DFT results

Si in P4_32_12
functional: LC-ωPBE
calculated bandgap: 6.0 eV
experimental value: Si (Fd-3m): band gap = 1.1 eV (bulk)

Ti2O3 in Ia-3, lattice fixed to that of Mn2O3
functional: r2SCAN meta-GGA
calculated bandgap: 0.0 eV
experimental value: unstrained Ti2O3 (R-3c): band gap = 0.1 eV

MoRaF6 in R-3m, (11-20) biaxial strain, ε = -2%
functional: DFT (PBEsol)
calculated bandgap: 0.0 eV

Sn5Ge4Si3 in P3m1
functional: HSE06 hybrid DFT
calculated bandgap: 0.0 eV

Cs2NaSbO4 in I-4
functional: B1WC
calculated bandgap: 4.3 eV

ScTa2Ga4 in I4/mmm, -0.75% biaxial strain in the (001) plane
functional: LDA+SOC
calculated bandgap: 0.0 eV

Fe2Si8As3P5 in P1, P1 chemical order, 47% hetero-pairs
functional: HSEsol
calculated bandgap: 1.7 eV

Ca2Sr2SiGe in Imma, (001) biaxial strain, ε = +3%
functional: WC
calculated bandgap: 0.5 eV

PdPt5Ti4 in P4/mmm
functional: HSE06 hybrid DFT
calculated bandgap: 0.0 eV

Sn3TaS2Se6 in P3m1, under 1.5 GPa
functional: rev-vdW-DF2
calculated bandgap: 0.0 eV

BiAuTe in C2/c
functional: HSE06 hybrid DFT
calculated bandgap: 0.5 eV

Fe2Co3Ga in P-3m1
functional: PBEsol+DMFT
calculated bandgap: 0.0 eV